Computed values

| crystal | symmetry | system | theory | remark | result |
|---|---|---|---|---|---|
| vapor-phase ligand metathesis of MoO2Br2 with SiCl4 giving MoO2BrCl and SiBrCl3 | - | - | r²SCAN-D4//ωB97X-D3(BJ) | not checked against measurements | reaction enthalpy at 298 K 11.6 kJ/mol |
| quartz (SiO2) | P3_221, no. 154 | F(O)–As(Si) pair, charge +1, spin 1/2, about C1 symmetry, nucleus: O with 1 Si at 1.66 Å and 1 As at 1.69 Å, 1.69 Å from the atom with the most spin | HSE06 | this charge is never the stable one | principal ¹⁷O hyperfine value (smallest in size) -18.9 MHz; principal ¹⁷O hyperfine value (middle in size) -19.6 MHz; principal ¹⁷O hyperfine value (largest in size) -97.7 MHz; core-polarization part of the isotropic ¹⁷O hyperfine coupling 20.3 MHz |
| an O vacancy with 2 N in place of 2 O beside it near the interface of amorphous Al2O3 on amorphous In3GaZn2O8 | - | 0.4 Å into the amorphous Al2O3 from interface 1 | HSE06 | one site in one model | net spin moment (charge state +1) 1 μB; largest Hirshfeld spin of one atom, on N (charge state +1) 0.81 μB |
| gas-phase dissociation HfCl3(SMe) → HfCl3 + SMe | - | - | CCSD(T)//ωB97X-D3(BJ) | not checked against measurements | bond dissociation energy at 0 K 3.88 eV |
| low-density a-InGaZnO4 (ρ = 5.24 g/cm³) | - | O atom (bonded to 2 Ga and 1 Zn at 1.80 to 1.91 Å), defect-free, melt-quenched sample 2 | r2SCAN | such values missed their lab check; a learned potential made the glass | quadrupole coupling C_Q of ¹⁷O 5.46 MHz; field-gradient asymmetry η 0.43 |
| amorphous InZnO_x (In/Zn = 1/2) | - | In atom (neighbours O at 2.09, 2.12, 2.13, 2.15 and 2.18 Å; nearest metal Zn at 3.03 Å; 6.41 Å from the defect) at an O vacancy holding one H (charge 0; as H on metal; the missing O was bonded to 1 In and 2 Zn; nearest metals Zn at 1.8 Å, Zn at 2.0 Å, In at 2.1 Å, In at 3.2 Å and Zn at 3.3 Å) | r2SCAN | not checked against measurements; a learned potential made the glass; it may ionize in a larger cell; this method's Ga and In couplings were 30 to 70% too small in two measured radicals; the isotropic part lacks core polarization; this form is never the stable one in HSE06 | isotropic ¹¹⁵In hyperfine coupling 149 MHz; principal ¹¹⁵In hyperfine value (smallest in size) 147 MHz; principal ¹¹⁵In hyperfine value (middle in size) 147 MHz; principal ¹¹⁵In hyperfine value (largest in size) 153 MHz |
| Cu2O(100) with 5.6 bridging OH per nm² (a model of copper's native oxide), carrying the product of O-H* + Ru(PhEt)(Et-chd) → O-Ru(PhEt)(Et-chd·H)* | - | reaction Ru(PhEt)(Et-chd·H)* + H2 → RuH(PhEt)* + Et-chd·H2, 1.43 nm² cell | HSE06-D3(BJ)//r²SCAN+rVV10 | not checked against measurements; a lower path may exist; a spin crossing wasn't calculated; an unconfirmed saddle; its electronic state is in doubt; the path was followed in a higher electronic state; the saddle may be that of another motion | activation barrier (from the adsorbed state) 0.93 eV; transition-state energy (relative to the separated reactants) 0.80 eV |
| B6P | R-3m | - | rev-vdW-DF2 | not checked against measurements | harmonic enthalpy of formation at 298 K (from α-boron and black phosphorus) -0.293 eV/atom |
| a-HfO2/ML-WS2 | - | O atom (bonded to 4 Hf at 2.06 to 2.30 Å; 5.9 Å into the amorphous HfO2 from the interface) in a stack | HSE06 ΔSCF on HSE06+D3(BJ) geometries | atoms' shifts narrowly missed their lab check; one small model of the interface | core-level O 1s binding-energy shift (relative to the mean line inside the amorphous HfO2) 0.32 eV |
| gas-phase dissociative ionization e⁻ + TMCTS → C3H13O4Si4 (SMILES C[SiH]1O[SiH]O[SiH](C)O[SiH](C)O1) + CH3⁺ + 2 e⁻ | - | parent molecule: 2,4,6,8-tetramethylcyclotetrasiloxane | r²SCAN-D4//ωB97X-D3(BJ) | not checked against measurements | thermochemical threshold energy at 0 K 13.89 eV |
| gas-phase dissociation SnCl4(py)⁺ (in loosely held pieces) → SnCl4 + pyridine⁺ | - | py: pyridine | ωB97M-V//ωB97X-D3(BJ) | not checked against measurements; DFT may falsely share the charge between the ion's pieces | dissociation energy at 0 K 0.38 eV |
| amorphous SiOCN with 11 at.% H (Si40O40N18C10H14 model) | - | one HCl molecule, lowest-energy site in one cell, centered 2.79 Å from the nearest atom of the pristine glass, shortest contact H–O 1.88 Å | r²SCAN+rVV10 | not checked against measurements; the glass is a bond-switching model; for the intact gas, which may also react with the glass | solution energy (from the free gas, negative if bound) -0.56 eV; zero-point correction to the solution energy 0.05 eV |
| cluster of 4 W atoms on a single layer of 1T-PtSe2 | - | lowest-energy 2D structure, lying flat | r²SCAN+rVV10 | the flat form isn't level | shortest W-W distance within the cluster 2.35 Å; shortest distance to a surface Se atom 2.41 Å; net Bader charge on the cluster 1.51 e; net Hirshfeld spin moment on the cluster 0.2 μB; adhesion energy against the free cluster frozen in this shape (positive if bound) 5.06 eV |
| ionizing collision of an electron with a free SOCl2 molecule producing SCl2 + O⁺ + 2e | - | - | PBE0-D3(BJ)//ωB97X-D3(BJ) | not checked against measurements | thermochemical threshold energy at 0 K 18.22 eV |
| dissociative ionization of gaseous Ru(C2H4) to Ru + C2H4⁺ + 2 e⁻ by electron impact | - | - | CCSD(T)//ωB97X-D3(BJ) | not checked against measurements; an atom's spin-orbit lowering may be too small | thermochemical threshold energy at 0 K 11.92 eV |
| the reaction SiF2* → SiF* + F* on Si-terminated NiSi2(111) | - | - | rev-vdW-DF2 | this method missed its lab check | activation barrier from the adsorbed reactant 0.62 eV; energy of the transition state relative to the gas-phase reactant -0.82 eV |
| the reaction CH3N(CH2)CH2C(CH3)(O)O* → CH3N(CH2)CH2* + CH3C(O)O* on Cu(111) | - | - | rev-vdW-DF2 | - | C-C distance in the transition state (breaking bond) 2.05 Å; magnitude of the transition state's imaginary frequency (rigid slab) 423 cm-1; net Bader charge on the adsorbate in the transition state -0.66 e; zero-point correction to the forward barrier -0.05 eV |
| ZrSi2 | Cmcm | off-center N on Si's site, the 4c Si site whose nearest neighbor is Si at 2.39 Å | r²SCAN + defect scattering theory | not checked against measurements | residual resistivity in the dilute limit (averaged over directions) 29.0 μΩ cm per at.%; residual resistivity in the dilute limit (along a) 22.3 μΩ cm per at.%; residual resistivity in the dilute limit (along b) 43.6 μΩ cm per at.%; residual resistivity in the dilute limit (along c) 21.0 μΩ cm per at.% |
| amorphous SiBCN with 8 at.% H (Si28B24N54C8H10 model) | - | reaction B-N + NH3 → B-NH2 + H-N of one molecule with one B-N bond, at a representative 1.58 Å B–N bond, attacked B coordinated by 3 N, leaving N by 3 B and 1 Si at 103°, 106° and 136° to the bond | r²SCAN on r²SCAN+rVV10 geometries | barely checked against measurements; the glass is a bond-switching model; other bonds change too; this glass's gap and easiest reactions may be those of defects; probably about 0.2 eV too low, to judge by coupled cluster on molecules; includes the molecule's move from another atom, where it may react more easily | activation barrier (from the molecule's lowest state beside the bond) 2.11 eV |
| ferroelectric orthorhombic HfO2 | - | v(O), O site surrounded by 4 Hf atoms averaging 2.18 Å away, m_tot(q = +2) = 0 μB, m_tot(q = +1) = 1 μB, q = +1 not in its ground-state configuration | HISS | such values missed their lab check | relaxation energy (charge +2, from the geometry of charge +1) 1.50 eV; Huang Rhys factor (charge +2, from the geometry of charge +1) 67; effective phonon energy (charge +2, along the +2/+1 configuration coordinate) 19 meV; relaxation energy (charge +1, from the geometry of charge +2) 1.59 eV; Huang Rhys factor (charge +1, from the geometry of charge +2) 63; effective phonon energy (charge +1, along the +2/+1 configuration coordinate) 22 meV |
| the aqueous reaction H2O + Ga(OH)2(AsH2)(H2O) → AsH3 + Ga(OH)3(H2O) | - | undissociated molecules at 1 mol/L in pure water, no explicit solvent | DLPNO-CCSD(T)/CBS//B3LYP-D4 plus ωB97M-V/SMD solvation | checked against only a few measurements | Gibbs energy of reaction at 25 °C -2.5 kJ/mol |
| Al2Cu | I4/mcm, no. 140 | self-supporting film (orientation (110), thickness 0.99 nm), 9-layer slab, Al-terminated on both sides, outermost Al–Al interlayer spacing 1.35 Å before relaxation, transport along [001] at 300 K | r2SCAN | not checked against measurements | ballistic conductance per width (Fermi level shifted by -0.2 eV) 12.4 G₀/nm; ballistic conductance per width (Fermi level shifted by -0.1 eV) 11.6 G₀/nm; ballistic conductance per width (Fermi level shifted by +0.1 eV) 11.7 G₀/nm; ballistic conductance per width (Fermi level shifted by +0.2 eV) 10.7 G₀/nm |
| 4H-SiC | - | Ag(C), lattice site of multiplicity 2 and Wyckoff letter b, bonded to 4 Si, bond lengths averaging 1.88 Å | r2SCAN | this charge state isn't settled | Bader charge of the Ag atom (defect charge +3) -0.75 e; Bader charge of the Ag atom (defect charge +2) -0.95 e; Bader charge of the Ag atom (defect charge +1) -1.17 e; Bader charge of the Ag atom (defect charge -1) -1.00 e |
| the gas-phase dissociative ionization e⁻ + AlCl2Br → AlClBr⁺ + Cl + 2 e⁻ | - | - | r²SCAN-D4//ωB97X-D3(BJ) | not checked against measurements | thermochemical threshold energy at 0 K 12.64 eV |